I-42d ZnCN2(110) on Fd-3m Si(100), fit 2 | r2SCAN+rVV10 | work of interfacial separation: 1.16 J/m² | shortest film–substrate distance: 1.85 angstrom | interface dipole potential: -0.453 eV